Calculated properties

r2SCAN+rVV10 gives SrCaS2 (P63/mmc) a mean Bader basin volume (Sr) of 19.2 Å³, a mean Bader basin volume (Ca) of 13.4 Å³ and a mean Bader basin volume (S) of 33.6 Å³.
r2SCAN meta-GGA predicts that SrPd2Sn4 (Pnma, no. 62) has a mean Bader basin volume (Sr) of 18.6 Å³, a mean Bader basin volume (Pd) of 22.3 Å³ and a mean Bader basin volume (Sn) of 24.8 Å³.
r2SCAN+rVV10 predicts that ZnMn2Te4 (Fd-3m, no. 227) has a mean Bader basin volume (Zn) of 17.2 Å³, a mean Bader basin volume (Mn) of 12.9 Å³ and a mean Bader basin volume (Te) of 36.3 Å³.
r2SCAN+rVV10 predicts that C11H9N3O (P-1, no. 2) has a mean Bader basin volume (C) of 9.5 Å³, a mean Bader basin volume (H) of 5.7 Å³, a mean Bader basin volume (O) of 16.6 Å³ and a mean Bader basin volume (N) of 15.2 Å³.
r2SCAN+rVV10 gives niobium trisulfide-I (P-1, no. 2) a mean Bader basin volume (Nb) of 12.2 Å³ and a mean Bader basin volume (S) of 21.6 Å³.
r2SCAN meta-GGA predicts that Li2In(HPO4)(PO4) (P21, no. 4) has a mean Bader basin volume (Li) of 3.0 Å³, a mean Bader basin volume (In) of 11.3 Å³, a mean Bader basin volume (H) of 1.2 Å³, a mean Bader basin volume (P) of 2.8 Å³ and a mean Bader basin volume (O) of 15.8 Å³.
r2SCAN meta-GGA gives ZrRhCu (Cmcm, no. 63) a mean Bader basin volume (Zr) of 13.8 Å³, a mean Bader basin volume (Rh) of 20.6 Å³ and a mean Bader basin volume (Cu) of 13.9 Å³.
r2SCAN meta-GGA gives Hf2CuSi (P21/m, no. 11) a mean Bader basin volume (Hf) of 15.1 Å³, a mean Bader basin volume (Cu) of 18.0 Å³ and a mean Bader basin volume (Si) of 20.6 Å³.
r2SCAN meta-GGA gives Hf5Ru4Ag (P4/mmm, no. 123) a mean Bader basin volume (Hf) of 13.4 Å³, a mean Bader basin volume (Ru) of 21.2 Å³ and a mean Bader basin volume (Ag) of 22.2 Å³.
r2SCAN meta-GGA predicts that Na5Co2S4Br (I4mm) has a mean Bader basin volume (Na) of 9.8 Å³, a mean Bader basin volume (Co) of 13.6 Å³, a mean Bader basin volume (S) of 33.5 Å³ and a mean Bader basin volume (Br) of 46.3 Å³.
r2SCAN meta-GGA predicts that Sc4RhGa3 (Pmm2, no. 25) has a mean Bader basin volume (Sc) of 12.2 Å³, a mean Bader basin volume (Rh) of 27.1 Å³ and a mean Bader basin volume (Ga) of 25.4 Å³.
r2SCAN+rVV10 predicts that ordered CaI0.5Br1.5 (P-3m1, no. 164) has a mean Bader basin volume (Ca) of 13.9 Å³, a mean Bader basin volume (I) of 51.7 Å³ and a mean Bader basin volume (Br) of 42.0 Å³.
r2SCAN meta-GGA predicts that Sr2Pd3Sb2As (Immm) has a mean Bader basin volume (Sr) of 19.4 Å³, a mean Bader basin volume (Pd) of 23.2 Å³, a mean Bader basin volume (Sb) of 26.0 Å³ and a mean Bader basin volume (As) of 28.8 Å³.
r2SCAN meta-GGA gives La3RhSi3 (C2/m, no. 12) a mean Bader basin volume (La) of 24.6 Å³, a mean Bader basin volume (Rh) of 21.6 Å³ and a mean Bader basin volume (Si) of 23.6 Å³.
r2SCAN meta-GGA predicts that La3RuSi3 (C2/m, no. 12) has a mean Bader basin volume (La) of 24.6 Å³, a mean Bader basin volume (Ru) of 21.8 Å³ and a mean Bader basin volume (Si) of 23.6 Å³.
r2SCAN meta-GGA predicts that SrAgAs (P21/m, no. 11) has a mean Bader basin volume (Sr) of 19.0 Å³, a mean Bader basin volume (Ag) of 22.6 Å³ and a mean Bader basin volume (As) of 30.0 Å³.
r2SCAN meta-GGA predicts that BeAl2SiN4 (I-42m, no. 121) has a mean Bader basin volume (Be) of 1.7 Å³, a mean Bader basin volume (Al) of 3.7 Å³, a mean Bader basin volume (Si) of 3.2 Å³ and a mean Bader basin volume (N) of 15.7 Å³.
r2SCAN meta-GGA predicts that Sc4IrGa3 (P4/mmm, no. 123) has a mean Bader basin volume (Sc) of 11.4 Å³, a mean Bader basin volume (Ir) of 26.1 Å³ and a mean Bader basin volume (Ga) of 24.4 Å³.
r2SCAN meta-GGA gives Ba8Ca3Nb5O24 (I4/mmm, no. 139) a mean Bader basin volume (Ba) of 23.0 Å³, a mean Bader basin volume (Ca) of 10.7 Å³, a mean Bader basin volume (Nb) of 8.9 Å³ and a mean Bader basin volume (O) of 14.0 Å³.
r2SCAN+U gives Ca3EuMn2O8 (P4mm, no. 99) a mean Bader basin volume (Ca) of 11.8 Å³, a mean Bader basin volume (Eu) of 15.6 Å³, a mean Bader basin volume (Mn) of 6.5 Å³ and a mean Bader basin volume (O) of 12.9 Å³.
r2SCAN+U gives FeV2O4 (C2/c, no. 15) a mean Bader basin volume (Fe) of 11.4 Å³, a mean Bader basin volume (V) of 7.9 Å³ and a mean Bader basin volume (O) of 12.2 Å³.
r2SCAN meta-GGA predicts that K2TlGa3F12 (R-3m, no. 166) has a mean Bader basin volume (K) of 23.0 Å³, a mean Bader basin volume (Tl) of 25.6 Å³, a mean Bader basin volume (Ga) of 6.5 Å³ and a mean Bader basin volume (F) of 15.2 Å³.
r2SCAN+rVV10 gives KErSnI6 (P312) a mean Bader basin volume (K) of 22.9 Å³, a mean Bader basin volume (Er) of 16.4 Å³, a mean Bader basin volume (Sn) of 24.9 Å³ and a mean Bader basin volume (I) of 53.9 Å³.
r2SCAN meta-GGA predicts that NaTcF5 (C2/c, no. 15) has a mean Bader basin volume (Na) of 8.4 Å³, a mean Bader basin volume (Tc) of 10.6 Å³ and a mean Bader basin volume (F) of 16.7 Å³.
r2SCAN+rVV10 gives Sr2Pt4Bi3Sb (P-4m2, no. 115) a mean Bader basin volume (Sr) of 20.0 Å³, a mean Bader basin volume (Pt) of 26.8 Å³, a mean Bader basin volume (Bi) of 25.2 Å³ and a mean Bader basin volume (Sb) of 25.1 Å³.
r2SCAN meta-GGA predicts that Pd5AuAl (P4/mmm, no. 123) has a mean Bader basin volume (Pd) of 17.5 Å³, a mean Bader basin volume (Au) of 17.8 Å³ and a mean Bader basin volume (Al) of 5.3 Å³.
r2SCAN meta-GGA gives Mn5C2 (C2/c, no. 15) a mean Bader basin volume (Mn) of 10.5 Å³ and a mean Bader basin volume (C) of 10.0 Å³.
r2SCAN meta-GGA predicts that TiIrZn2 (Pmmn, no. 59) has a mean Bader basin volume (Ti) of 9.7 Å³, a mean Bader basin volume (Ir) of 21.5 Å³ and a mean Bader basin volume (Zn) of 12.9 Å³.
r2SCAN meta-GGA gives Ba3Pd7B2 (R-3m) a mean Bader basin volume (Ba) of 23.3 Å³, a mean Bader basin volume (Pd) of 19.9 Å³ and a mean Bader basin volume (B) of 7.8 Å³.
r2SCAN meta-GGA gives K6Pb2O5 (P-1, no. 2) a mean Bader basin volume (K) of 21.8 Å³, a mean Bader basin volume (Pb) of 35.6 Å³ and a mean Bader basin volume (O) of 18.5 Å³.
r2SCAN+rVV10 gives CsPb2AlCl8 (P-1, no. 2) a mean Bader basin volume (Cs) of 37.1 Å³, a mean Bader basin volume (Pb) of 24.2 Å³, a mean Bader basin volume (Al) of 4.2 Å³ and a mean Bader basin volume (Cl) of 31.3 Å³.
r2SCAN meta-GGA predicts that CuSbSe (P213) has a mean Bader basin volume (Cu) of 13.5 Å³, a mean Bader basin volume (Sb) of 24.7 Å³ and a mean Bader basin volume (Se) of 24.4 Å³.